According to PBEsol, Ag3VS4 (P-43m) has a lesser of the donor's d share of the valence edge and the acceptor's d share of the conduction edge of 28 %.
According to r2SCAN+U, MnNbSbO6 (P312) has a lesser of the donor's d share of the valence edge and the acceptor's d share of the conduction edge of 51 %.